Simulation summary

Compound; Method; Result
In_Se defect in a free-standing 2H-WSe2 monolayer; HSE; "equilibrium charge state at midgap 0.00 e; highest accessible stable charge state q 1 e; lower limit of the stable charge-state range -1 e"
ruthenium adatom on a free-standing trigonal-prismatic (2H) WS2 monolayer; rev-vdW-DF2; equilibrium charge state at midgap 0.00 e